Computed values

HSE06 gives BaSr2Zn (P4mm) (remark: doubtful: it includes the strain energy of another functional's geometry) a formation energy per atom of -0.1 eV per atom. PET-MAD-S 1.6 (machine-learned potential) predicts that La3Au2Si4 (#12) has a Voigt–Reuss–Hill shear modulus of 40.27 GPa, a modulus of elasticity (Hill average) of 103.1 GPa, a Poisson's ratio (Voigt–Reuss–Hill average) of 0.280, a v_L (polycrystal) of 4.197 km s⁻¹, a transverse sound velocity v_t of the polycrystalline aggregate of 2.321 km s⁻¹ and an elastic Debye temperature θ_D of 271.6 K. HSEsol+SOC gives a (001)-oriented surface of CaMgGe (#62) (8.3 Å film) a computed minimum vertical band gap of 0.342 eV. rev-vdW-DF2 gives a (100)-oriented surface of Y6SiTe3S2 (#12) (10.0 Å film) a DOS within ~0.2 eV of E_F of 0.698 states/eV per atom. r²SCAN gives Cs2BaI4 (#12) a formation energy per atom of -2.0 eV per atom. r²SCAN+rVV10 predicts that Cr substituting for Si in MgSiO3 post-perovskite (Cmcm) (25% Cr) has a total magnetization of the cell of 2 μB and a highest spin moment of any atom of 1.818 μB. PBEsol predicts that a Mn(Zr) center in c-Zr3N4 (#220) (1 in 12) (remark: doubtful: the moment doesn't fit the electron count, so bands are partly filled on this k-mesh) has a computed E_gap (HOMO-LUMO) of 0.000 eV. r²SCANh gives Ba2SrZn3O6 (C2) (remark: doubtful: it includes the strain energy of another functional's geometry) a formation energy referenced to the P3121 phases of BaZnO2 and SrZnO2 of 1.750 meV atom⁻¹. PBEsol predicts that a (001)-oriented surface of NiSb2 (#205) (9.3 Å film) has an E_vac − E_F of 4.3 eV. HSE06 gives a (10-10)-oriented surface of Ru2CoAl3 (#164) (10.8 Å film) (remark: doubtful: it includes the strain energy of another functional's geometry) a specific surface energy of 3.0 J m-2. HSE06 gives a neutral Nb(Ta) center (14-fold site) in ordered Ta1.5Nb0.5Mo (#123) (24-atom cell, from the pure elements) (remark: doubtful: it includes the strain energy of another functional's geometry) a defect formation energy of 0.1 eV. HISS predicts that Ir2RhGa4 (#139) has a DOS within ~0.4 eV of E_F of 0.298 states/eV per atom. LDA (VWN) gives As substituting for Si (site 3 of 5) in W3Mo2Si10 (I4/mmm) (10% As) a DOS within ~0.4 eV of E_F of 0.203 states/eV per atom. LDA predicts that Mg2ScCd (I4/mmm) (remark: doubtful: it includes the strain energy of another functional's geometry) has a formation energy per atom of -0.2 eV per atom. PET-OMat-S (machine-learned potential) predicts that a (100)-oriented surface of NbMoN (#129) (10.8 Å film) has a specific surface energy of 2.6 J m-2. PBEsol gives a (10-10)-oriented surface of MgYAu2 (#194) (12.0 Å film) (remark: doubtful) a DOS within ~0.2 eV of E_F of 0.563 states/eV per atom. r²SCAN predicts that a (100)-oriented surface of TiNbGe2Si2 (#5) (4.3 Å film) has an E_vac − E_F of 4.4 eV. PBEsol predicts that a La(Y) center (site 3 of 3) in Mg4Y5Ag (#123) (1 in 20) has a ΔE_sub of 0.1 eV. HSE06 predicts that a (100)-oriented surface of Na2TlPS4 (#121) (14.1 Å film) has a specific surface energy of 0.2 J m-2. r²SCAN gives a P(S) center in ordered Cs2S0.5Se0.5 (#166) (1 in 4) (remark: doubtful) a highest spin moment of any atom of 0.768 μB. optB86b-vdW gives a Ge(N) center (6-fold site) in ZnHfN2 (#156) (1 in 18) (remark: doubtful) a computed E_gap (HOMO-LUMO) of 0.089 eV. HSE06 predicts that an As(Te) center (site 3 of 3) in HfSnS2Te2 (#8) (1 in 12) (remark: doubtful: it includes the strain energy of another functional's geometry) has a ΔE_sub of 1.2 eV. LDA predicts that a Ta(Nb) center (site 2 of 2) in β-BiNbO4 (1 in 4) (remark: doubtful: it includes the strain energy of another functional's geometry) has a ΔE_sub of -0.5 eV. r²SCAN predicts that Co3CuNi (#8) has a bulk modulus of 201 GPa. r²SCAN+rVV10 predicts that an As(Te) center (site 1 of 3) in ordered W0.5Mo0.5S0.5Te1.5 (#8) (1 in 12) (remark: doubtful: the moment doesn't fit the electron count, so bands are partly filled on this k-mesh) has a total magnetization of the cell of 0.729 μB and a highest spin moment of any atom of 0.146 μB. LDA predicts that Cu3Si (#194) (remark: doubtful: it includes the strain energy of another functional's geometry) has a formation energy per atom of -0.1 eV per atom. When Cu3Si (phase not stated) is measured, the formation enthalpy is -13.6 kJ/mol. AM05 predicts that Co2NiPtCu6 (Pm) has a net magnetic moment μ of 0.3 Bohr magnetons per atom. PBEsol predicts that SrCa5S6 (#12) (remark: doubtful) has an average electron effective mass of 0.40 m_e. r²SCAN gives a Lu(Y) center in MgYAu4Zn2 (#166) (1 in 4) a DOS within ~0.4 eV of E_F of 0.345 states/eV per atom. HSE06 gives a (10-11)-oriented surface of AgCu8 (#148) (11.3 Å film) an E_vac − E_F of 4.1 eV. LDA predicts that a (111)-oriented surface of AuCu3-type YPd3 (7.0 Å film) has a DOS within ~0.2 eV of E_F of 0.497 states/eV per atom. r²SCAN+rVV10 gives a (110)-oriented surface of MnBiO4 (#141) (10.2 Å film) a highest spin moment of any atom of 1.903 μB.